First-principles data

Q: What does r2SCAN+SOC give for InCuLa (P31m)?
A: The electronic DOS in a window of about ±0.4 eV centered on the Fermi energy is 0.601 states/eV per atom.

Task: estimate the HSE06 result for P incorporated on the Se sublattice (P_Se) (site 1 of 2) in ZnY4Se3 (I4/mmm) (1 in 12).
Answer: substitution energy E_sub 0.54 eV